First-principles data

cubic CrRh2S4 (space group Fd-3m) by DFT-PBEsol → largest atomic spin magnetic moment 2.582 μ_B
rutile CrO2 (space group P42/mnm) by DFT-HSE06 (remark: not the ground state) → largest atomic spin magnetic moment 1.872 μ_B
trigonal RbCrVCl6 (space group P-31c) by DFT-r2SCAN → largest atomic spin magnetic moment 3.119 μ_B
monoclinic RuInO4 (space group P21/c), under biaxial strain of +3% in the (001) plane, other dimensions fixed by DFT-HSE06 → largest atomic spin magnetic moment 2.130 μ_B